| Crystal | Space group | Case | Method | Remark | Result |
|---|---|---|---|---|---|
| amorphous InGaZnO4 of low density (5.24 g/cm³) | - | Zn atom (neighbours O at 1.92, 1.95 and 2.01 Å; H at 1.79 Å; nearest metal Zn at 2.80 Å; 1.79 Å from the defect) at an O vacancy holding one H (charge +1; as H on metal; the missing O was bonded to 1 In, 1 Ga and 1 Zn; nearest metals Zn at 1.8 Å, In at 2.0 Å, Ga at 2.8 Å, Zn at 3.0 Å and Zn at 3.3 Å) | HSE06 ΔSCF on r²SCAN geometries | not checked against measurements; a learned potential made the glass; the structure isn't a minimum in HSE06; without the cell's charged background, about 0.2 eV higher per unit of positive charge | Zn 2p XPS binding energy shift vs. the mean over Zn atoms in the defect-free film -0.01 eV |
| diamond cubic Si | Fd-3m | Sb on Si's site next to Zn on Si's site, charge -1, atom: Zn with 3 Si at 2.32 Å and 1 Sb at 2.57 Å, part of the defect | HSE06 ΔSCF on r²SCAN geometries | such values missed their lab check, which had only other elements; one k-point can split like atoms by about 0.3 eV | Zn 2p core-level shift with respect to Zn_Si in the -2 charge state 0.57 eV |
| amorphous In-Zn mixed oxide with a molar In-to-Zn ratio of 1:5 | - | Zn atom (neighbours O at 1.89, 1.95 and 2.01 Å; H at 1.71 Å; nearest metal Zn at 2.75 Å; 1.71 Å from the defect) at an O vacancy holding two H (charge 0; as two H on metals; the missing O was bonded to 1 In and 3 Zn; nearest metals Zn at 2.0 Å, Zn at 2.1 Å, In at 2.4 Å, Zn at 2.6 Å and Zn at 2.6 Å) | LAK ΔSCF on r²SCAN geometries | not checked against measurements; a learned potential made the glass | Zn 2p XPS binding energy shift vs. the mean over Zn atoms in the defect-free film 0.06 eV |
| B4 zinc monoxide | - | In substituting for Zn (In_{Zn}), charge +1, atom: Zn with 4 O at 1.95 to 2.02 Å, 3.3 Å from the defect | HSE06 ΔSCF on r²SCAN geometries | such values missed their lab check, which had only other elements | ΔEB(Zn 2p) relative to the perfect crystal 0.52 eV |